Calculated properties

Formula & System & Method & Remark & Result \\
\hline
SiF* + * → F* + Si* on Mo(110), with * a surface site & - & r2SCAN+rVV10//rev-vdW-DF2 & the same calculation in rev-vdW-DF2 missed its lab check & E$_a$ from the adsorbed reactant 1.20 eV \\
the reaction SiHOH* → OH* + SiH* on Ru(10-15) & - & optB88-vdW//rev-vdW-DF2 & the same calculation in rev-vdW-DF2 missed its lab check; the barrier may be far too high, as the path may not begin at the reactant's lowest pose & E$_a$ from the adsorbed reactant 0.70 eV \\
CCHCH$_2$CC(a) → CCH$_2$CHC(a) + C(a) on the iridium (111) surface & - & r2SCAN+rVV10//rev-vdW-DF2 & the same calculation in rev-vdW-DF2 missed its lab check & E$_a$ from the adsorbed reactant 1.31 eV \\
reaction Al(CH3)3* → Al(CH3)2* + CH3* on Al-terminated θ-CuAl2(001) precovered with 2.2 dmap per nm² & 1.83 nm² cell, dmap: 1-dimethylamino-2-propoxide & optB88-vdW//rev-vdW-DF2 & the same calculation in rev-vdW-DF2 missed its lab check on clean surfaces' barriers; the surface itself rearranges; the layer rearranges into a higher form than its reference, and a lower one may exist; getting through the layer probably has a higher barrier & E$_a$ from the adsorbed reactant 1.06 eV; transition-state energy relative to the gas-phase reactant -0.22 eV \\
(CH3)2NNH2* → N(CH3)2* + NH2* on Rh(111) & - & r2SCAN+rVV10//rev-vdW-DF2 & the same calculation in rev-vdW-DF2 missed its lab check; the slab's lower magnetic state isn't used & E$_a$ from the adsorbed reactant 0.48 eV; transition-state energy relative to the gas-phase reactant -1.50 eV \\
decomposition of adsorbed MoOCl$_3$ to adsorbed MoCl$_3$ and adsorbed O on the silicon-terminated (10$\bar{1}$1) face of hexagonal MoSi$_2$ & - & RPBE//rev-vdW-DF2 & the surface itself rearranges & E$_a$ from the adsorbed reactant 0.76 eV; transition-state energy relative to the gas-phase reactant -0.57 eV \\
elementary step Cu(C$_2$H$_5$)* + * → Cu(C$_2$H$_4$)* + H* on Cu(111) & - & rev-vdW-DF2 & this method missed its lab check; the barrier may be too low, as DFT didn't follow the whole path & E$_a$ from the adsorbed reactant 0.82 eV \\
the reaction HCO* → CH* + O* on Ni(111) & - & optB88-vdW//rev-vdW-DF2 & the same calculation in rev-vdW-DF2 missed its lab check & E$_a$ from the adsorbed reactant 0.98 eV \\
splitting of SiCl$_2$SiCl$_3$* into SiCl$_3$* and SiCl$_2$* on the C54-TiSi$_2$(111) surface with silicon as the outermost layer & - & r2SCAN+rVV10//rev-vdW-DF2 & the same calculation in rev-vdW-DF2 missed its lab check & E$_a$ from the adsorbed reactant 0.58 eV \\